First-principles data

r²SCAN gives a thin film exposing the (110) face of Ag8Au (about 12 Å thick ({100} on the underlying cubic axes)) a work function φ of 4.23 eV.
r2SCAN+rVV10 gives the (11-20) surface plane of Ir2NiRu3 in No. 156 (8.1 Å film) a work function φ of 4.68 eV.
BEEF-vdW predicts that a thin film exposing the (100) face of GePt2SrZn (about 9 Å thick (on the ordered crystal's own axes)) has a work function φ of 3.97 eV.
r²SCAN gives the (110) surface plane of Ni3RuY4 in No. 123 (11.8 Å film) a work function φ of 3.38 eV.
PBEsol predicts that a (001) film of Sc4TiSb5 (about 14 Å thick ({100} on the underlying cubic axes), with Zr for the outermost Sc) has a work function φ of 3.96 eV.
r²SCAN predicts that the (010) surface plane of Ag3SiTe4 in No. 31 (7.6 Å film) has a work function φ of 5.38 eV.
PBEsol predicts that the (100) surface plane of Au2PdZn6 in No. 12 (4.2 Å film) has a work function φ of 4.23 eV.
r²SCAN predicts that a thin film exposing the (110) face of NbTi (about 10 Å thick, with Ta for the outermost Nb) has a work function φ of 4.91 eV.
r2SCAN+SOC predicts that the (11-20) surface plane of CMo2N2Ta in No. 187 (8.7 Å film) has a work function φ of 4.50 eV.
r²SCAN gives the (110) surface plane of CuNi2Ru in No. 123 (5.4 Å film) a work function φ of 4.80 eV.
HSE12s predicts that the (110) surface plane of Ni3Sc2Y in No. 123 (9.0 Å film) has a work function φ of 3.28 eV.
r²SCAN predicts that the (10-10) surface plane of Cu2Ni7 in No. 189 (5.9 Å film) has a work function φ of 4.90 eV.